Computed values

formula	functional	result
CH3CH2C(O)CCHCHC adsorbed on the Co(0001) surface	rev-vdW-DF2	shortest bond from adsorbate C to surface Co 1.83 Å; shortest bond from adsorbate O to surface Co 2.01 Å; longest C-C bond length within the adsorbate 1.52 Å; C-O bond length within the adsorbate 1.36 Å
CH2CHCH2 adsorbed on Si-terminated CoSi2(111)	rev-vdW-DF2	shortest bond from adsorbate C to surface Co 2.11 Å; shortest bond from adsorbate C to surface Si 1.91 Å; C-H bond length within the adsorbate 1.10 Å; longest C-C bond length within the adsorbate 1.50 Å
CH$_3$CH(CH$_3$)NC(CH$_3$)NC(CH$_2$)CH$_3$/CoSi(100) with mixed Co/Si termination	rev-vdW-DF2	shortest bond from adsorbate C to surface Co 2.07 Å; shortest bond from adsorbate N to surface Si 1.78 Å; shortest bond from adsorbate N to surface Co 1.95 Å; longest C-C bond length within the adsorbate 1.53 Å; longest C-N bond length within the adsorbate 1.49 Å
Co(EtCp)2 adsorbed on Al/Co-terminated CoAl(110)	rev-vdW-DF2	shortest bond from adsorbate C to surface Co 2.08 Å; shortest bond from adsorbate C to surface Al 2.41 Å; shortest bond from adsorbate H to surface Co 1.69 Å; longest C-C bond length within the adsorbate 1.53 Å; longest Co-C bond length within the adsorbate 2.29 Å; C-H bond length within the adsorbate 1.19 Å